When La5SbSe4 [Immm] is calculated with r²SCAN+rVV10, the occupied Sb 5p band centre relative to E_F is -2.55 eV, the Se 4p orbital occupancy per atom is 4.5 and the occupied Se 4p band centre relative to E_F is -4.39 eV.

We ran r2SCAN meta-GGA on Mg5In6Al [Immm] and found that its small-sphere absorption in water over the 400–700 nm range is 4.7 μm²/μm³ and its small-sphere absorption in water over the 700–1350 nm range is 1.8 μm²/μm³.

We ran r2SCAN meta-GGA on MgHfNiRh [F-43m] and found that its Hf-5d N(E_F) per eV per Hf atom is 0.63, its Ni-3d N(E_F) per eV per Ni atom is 0.65 and its Rh-4d N(E_F) per eV per Rh atom is 0.45.

When SrZn11Al [C2/m] is calculated with r2SCAN meta-GGA, the mean Bader atomic volume of strontium is 17.8 Å3, the mean Bader atomic volume of zinc is 16.2 Å3 and the mean Bader atomic volume of aluminum is 12.3 Å3.

When SrPd4P6 [C2/c] is calculated with r2SCAN meta-GGA, the conduction-band effective mass at 12° from [101] is 0.13 m_e, the m_e* along b is 0.50 m_e and the effective mass m_n* for electrons 23° away from the a axis is 0.53 m_e.

When Y5ZrRh6 [Immm] is calculated with r2SCAN meta-GGA, the bare Drude plasma energy is 4.38 eV, the minimum unscreened plasma energy over polarizations is 4.25 eV, the position of the lowest plasmon resonance is 11.39 eV, the localised surface plasmon Q factor (−ε_1/ε_2) for 633 nm light is 0.35, the total solar absorptance of an opaque surface is 42 % and the visible light transmittance of a 10 nm film is 43 %.

When C4H3CuI2N2 [P21/c] is calculated with r²SCAN+rVV10 shifted to the HSE06 gap, the calculated absorption onset energy minus bandgap is 0.18 eV, the energy at which direct absorption first reaches 10 per micrometre is 2.16 eV, the α_direct at λ = 589 nm is 2.7 per μm and the η_max of an ideal 0.5 μm thick solar cell (direct transitions only) is 19.1 %.

We ran r2SCAN meta-GGA on Ta2NbC2 [C2/c] and found that its stiffness matrix element C46 is 27.4 GPa.

We ran r2SCAN meta-GGA on BaSnSi2O6 [Cmcm] and found that its electron density-of-states effective mass is 1.4 m_e, its effective density of states in the conduction band at 300 K is 4e+19 cm⁻³, its splitting between the lowest and second-lowest conduction bands is 0.19 eV, its m_h is 6.2 m_e, its valence band DOS mass is 9.3 m_e and its N_v at 300 K is 7.1e+20 cm⁻³.

We ran r²SCAN+rVV10 shifted to the HSE06 gap on Cs2TaCl4F2 [C2/m] and found that its real part of the refractive index at 589 nm with the electric field 6° off the a axis is 1.64, its refractive index at 589 nm for light polarized along b is 1.74 and its index of refraction at 589 nm almost perpendicular to the ab-plane is 1.74.

When LaPtAuGa2 [P4/nmm] is calculated with r2SCAN meta-GGA, the volume per atom is 20.2 Å^3/atom.

We ran r2SCAN meta-GGA on Ca2Pt2Ge3 [Cmcm] and found that its electronic density of states N(E_F) with SO coupling is 0.27 per eV per atom.